| Formula | Case | Theory | Isotropic elastic dipole in charge state +1 with the Fermi level at the VBM (positive for lattice expansion) [eV] |
|---|---|---|---|
| ZB InP | Os on the In site (OsIn), most favourable atomic arrangement for each defect charge | HSE06 | -6.5 |